Calculated properties

Formula  Space group  System  Method  Calculated Eg [eV]
CdZnW2O8  P2  -0.8% uniaxial strain along [001]  DFT (PBEsol)  2.86